Computed values

r2SCAN meta-GGA run on cobalt iridium silicide (Co₄IrSi₁₀) (C2/m) finished: ΔEf = -0.43 eV/atom
r2SCAN meta-GGA run on Pd6Ge2Si (P-6) finished: ΔEf = -0.58 eV/atom
r²SCAN+rVV10 run on rhombohedral GeSe (remark: doubtful: it includes the strain energy of another functional's geometry) finished: ΔEf = -0.19 eV/atom [measured: GeSe (Pnma): formation enthalpy = -50.3 kJ/mol (298.15 K)]
DFT (PBEsol) run on HgSTe₃Zn₃ (Pmm2) finished: ΔEf = -0.38 eV/atom
DFT (PBE) run on Sc4InN5 (C2/m) (remark: doubtful: it includes the strain energy of another functional's geometry) finished: ΔEf = -1.44 eV/atom
PET-OMat-S+D3(BJ) (machine-learned potential) run on indium gallium aluminum antimonide (InGaAlSb₃) (Cm) finished: ΔEf = -0.04 eV/atom
DFT (PBE) run on Cu-Co-Ni compound Cu₅Co₄Ni (P4/mmm) (remark: doubtful: it includes the strain energy of another functional's geometry) finished: ΔEf = 0.25 eV/atom
SevenNet-l3i5 (machine-learned potential) run on lead mercury tin sulfide (Pb₄HgSnS₆) (P3̄m1) finished: ΔEf = -0.42 eV/atom
r2SCAN meta-GGA run on hafnium tin iodide (HfSnI₈) (P2) (remark: doubtful: it includes the strain energy of another functional's geometry) finished: ΔEf = -0.89 eV/atom
PET-OMAD-S+D3(BJ) (machine-learned potential) run on scandium gallium aluminum nitride (ScGa₂AlN₄) (Pm) finished: ΔEf = -1.14 eV/atom
DFT (PBEsol) run on In3GaAlAs5 (R3m) finished: ΔEf = -0.24 eV/atom
SevenNet-l3i5 (machine-learned potential) run on strontium palladium oxide (SrPdO₂) (P4/mmm) finished: ΔEf = -1.60 eV/atom
DFT (PBEsol) run on F₃N₃Sc₄ (C2) finished: ΔEf = -2.55 eV/atom
DFT (PBEsol) run on hafnium tungsten oxide (HfWO₄) (Pmn2₁) (remark: doubtful: it includes the strain energy of another functional's geometry) finished: ΔEf = -2.70 eV/atom
DFT (PBEsol) run on strontium tin oxide (SrSn₃O₄), 2D sheet finished: ΔEf = -1.56 eV/atom
SevenNet-0 (machine-learned potential) run on Fe-Pd compound FePd (Pm3̄m) (remark: not the ground state) finished: ΔEf = -0.01 eV/atom